* cubic ScPdAgZn [F-43m]: r²SCAN nearest neighbours (Ag–Zn) 2.78 Å, nearest neighbours (Sc–Pd) 2.78 Å
* monoclinic TlIn5Se7 [P21/m]: r²SCAN+rVV10 nearest neighbours (In–Se) 2.65 Å, nearest neighbours (Tl–Se) 3.19 Å
* rhombohedral NaBiPo2 [R-3m]: r²SCAN+rVV10 nearest neighbours (Bi–Po) 3.22 Å, nearest neighbours (Na–Po) 3.30 Å
* tetragonal CuMnFeO4 [P4122]: r²SCAN+U nearest neighbours (Mn–O) 1.94 Å, nearest neighbours (Cu–O) 1.99 Å, nearest neighbours (Fe–O) 2.03 Å
* tetragonal Nb4CoGe [P4/mcc]: r²SCAN nearest neighbours (Co–Co) 2.53 Å, nearest neighbours (Ge–Ge) 2.53 Å, nearest neighbours (Nb–Co) 2.58 Å
* orthorhombic C5H5Br2N3 [Pbcn]: r²SCAN+rVV10 nearest neighbours (H–N) 1.01 Å, nearest neighbours (C–H) 1.08 Å, nearest neighbours (C–N) 1.34 Å, nearest neighbours (C–C) 1.38 Å, nearest neighbours (C–Br) 1.90 Å
* tetragonal La2MgN2Cl2 [I4/mmm]: r²SCAN nearest neighbours (Mg–N) 2.08 Å, nearest neighbours (La–N) 2.58 Å, nearest neighbours (Mg–Cl) 2.83 Å
* tetragonal Y4AsSe3 [I4/mmm]: r²SCAN nearest neighbours (Y–As) 2.80 Å, nearest neighbours (Y–Se) 2.89 Å